Within PBEsol + harmonic transition-state theory on rescaled r2SCAN geometries and vibrations, H diffusing interstitially in AlTi2N [P6_3/mmc] (∥ [001], direction of lowest diffusivity, no quantum tunneling) (remark: not checked against measurements) is found to have a log₁₀[D(100 °C)/(m² s⁻¹)] of -45.7, a log₁₀[D(400 °C)/(m² s⁻¹)] of -27.5, a log₁₀[D(800 °C)/(m² s⁻¹)] of -19.2, an apparent activation energy of the diffusion coefficient at 400 °C of 3.01 eV and a log10 of the diffusion pre-exponential factor D_0 (m²/s) at 400 °C of -5.0. C diffusing interstitially in Al3Ti [I4/mmm] (highest-D direction, nearly independent of orientation) was studied in RPBE + harmonic transition-state theory on rescaled r2SCAN geometries and vibrations (remark: not checked against measurements), where its log₁₀[D(100 °C)/(m² s⁻¹)] equals -32.6, its log₁₀[D(400 °C)/(m² s⁻¹)] equals -20.4, its log₁₀[D(800 °C)/(m² s⁻¹)] equals -14.7, its apparent activation energy of the diffusion coefficient at 400 °C equals 2.04 eV and its log10 of the diffusion pre-exponential factor D_0 (m²/s) at 400 °C equals -5.1. Within RPBE + harmonic transition-state theory on rescaled r2SCAN geometries and vibrations, P migration by the interstitial mechanism in Cu [Fm-3m] (remark: not checked against measurements; most of the impurity would be trapped at vacancies, so a measured diffusivity would be lower) is found to have a log₁₀[D(100 °C)/(m² s⁻¹)] of -14.3, a log₁₀[D(400 °C)/(m² s⁻¹)] of -11.1, a log₁₀[D(800 °C)/(m² s⁻¹)] of -9.6, an apparent activation energy of the diffusion coefficient at 400 °C of 0.53 eV and a log10 of the diffusion pre-exponential factor D_0 (m²/s) at 400 °C of -7.1. H migration by the interstitial mechanism in Fe [Im-3m] (ferromagnetic, no tunneling) was studied in PBEsol + harmonic transition-state theory on rescaled RPBE geometries and vibrations (remark: the same calculation in RPBE missed its lab check on activation energies; rough, as the barrier is comparable to kT), where its log₁₀[D(100 °C)/(m² s⁻¹)] equals -7.8, its log₁₀[D(400 °C)/(m² s⁻¹)] equals -7.4, its log₁₀[D(800 °C)/(m² s⁻¹)] equals -7.2, its apparent activation energy of the diffusion coefficient at 400 °C equals 0.08 eV and its log10 of the diffusion pre-exponential factor D_0 (m²/s) at 400 °C equals -6.8.